First-principles data

- zinc-blende SiGe, Si-site Hg, an ordered alloy, charge +1, spin 3/2, about Td symmetry, nucleus: Ge with 4 Si at 2.40 Å, 6.08 Å from the atom with the most spin, mean of 12 alike: DD-PBE0 on HSE06 geometries (remark: the ground state is unsure; probably depends on the cell's size; sensitive to the k-mesh; the isotropic part lacks core polarization) isotropic component of the germanium-73 hyperfine tensor -1.17 MHz, ⁷³Ge axial hyperfine parameter b (defined by A∥ = a + 2b) -0.66 MHz
- gas-phase ligand exchange WH2Cp2 + SiH3N(CH3)2 → WH(N(CH3)2)Cp2 + SiH4: r²SCAN-D4//ωB97X-D3(BJ) (remark: not checked against measurements; part of the path wasn't followed, so the barrier may be higher) activation enthalpy at 298 K relative to the separated reactants on the singlet surface 217.1 kJ/mol
- C-type Y2O3, Y-site Hf neighboring Y-site Si, charge -1, C1 symmetry, local vibrational mode: the 2nd highest of 2 found about its light atoms, mainly a stretch of O-Si: HSE06 at r²SCAN's lattice (remark: its lab check passed, but had no case like this) mode frequency (harmonic) 714 cm⁻¹
- α-Al2O3 (R-3c, no. 167), W interstitial, μ_tot(q = 0) = 0 μB, μ_tot(q = -1) = 1 μB: DD-r²SCAN (remark: a lower electronic state was found; one charge is never the lowest (negative U); one vibration describes it poorly; from an extrapolated curve; such barriers missed their lab check, and real ones can be far lower) classical electron-capture energy barrier from the crossing of the configuration-coordinate curves, initial charge 0 0.45 eV, Marcus barrier for conduction-band electron capture by the 0 charge state 0.19 eV, Marcus barrier height for hole trapping at the defect with charge -1 2.28 eV
- aqueous-phase scission of the niobium–oxygen bond in NbO(OH)2-ONbO(OH)2 (a molecular model for Nb2O5) by the OH⁻ ion, extra explicit H2O: 3, etchant: 1 mol/L, reaction type: hydrolysis: ωB97M-V/SMD//B3LYP-D4 (remark: this method missed its lab check; rough, as its top isn't a saddle; the metal has fewer neighbors than in many solids, so may react far more easily than its film; the metal may hold too few waters; ωB97M-V's barriers on metals are below measured ones; forms with a further bridge, which can be much lower, were left out) effective activation Gibbs energy at 25 °C (maximum rise above the lowest preceding minimum, reactants included) 24.9 kJ/mol, per-bond log10 TST rate (rate in s⁻¹) for 1 M etchant at T = 25 °C 8.4
- O_i near the a-ZrO2/a-Al2O3 interface, 0.2 Å inside amorphous Al2O3 from interface 2, 1×Al + 1×O + 2×Zr bonding in charge state 0, 2×Al + 1×Zr in charge state -2: DFT-HSE06 (remark: one site in one model; the defect moves or rebonds away from this site; not converged with the cell's size; its depth differs with its charge; this method missed its lab check) (0/-2) charge transition level above the a-ZrO2 VBM 2.01 eV, CTL (0/-2) depth below the a-ZrO2 CBM 3.05 eV, (0/-2) charge transition level above the a-Al2O3 VBM 1.62 eV, CTL (0/-2) depth below the a-Al2O3 CBM 3.82 eV
- β-Si3N4(0001) with 6.0 NH2/nm² and 6.0 NH/nm² after substituting F for 4.0 NH2/nm², one impact of a neutral 25 eV Ar atom, θ = 0°, aim point 0.1 Å from the topmost Si atom, impact parameters 0.54 Å to H at 0.8 Å above the top and 0.95 Å to N at the top, T = 0 K, depth positive below the host's topmost atom and negative above: r²SCAN molecular dynamics (remark: the total energy wasn't well conserved; one trajectory, not a mean) instantaneous slab kinetic energy (t = 45.4 fs) 6.62 eV, instantaneous slab kinetic energy (t = 46.9 fs) 6.76 eV, instantaneous slab kinetic energy (t = 86.9 fs) 9.63 eV, instantaneous slab kinetic energy (t = 102.6 fs) 8.08 eV, instantaneous slab kinetic energy (t = 117 fs) 9.25 eV, instantaneous slab kinetic energy (t = 144 fs) 8.17 eV
- Mo(N(CH3)2)4* → Mo(CH3NCH2)(N(CH3)2)3* + H* on Si-precovered Mo(321) (5.4 Si/nm²), surface cell area 1.67 nm²: rev-vdW-DF2 (remark: this method missed its lab check on clean surfaces' barriers) activation energy from the adsorbed reactant 0.60 eV, energy of the activated complex relative to the reactant in the gas phase -0.68 eV